The reaction Hhfac → hfac* + H* (by O-H scission; Hhfac = hexafluoroacetylacetone (enol)) on clean Ru(0001) surface (1.01 nm² supercell) was studied in RPBE//r2SCAN+rVV10 (remark: not checked against measurements), where its energy change from isolated reactants to adsorbed products, surface annealed equals -0.27 eV.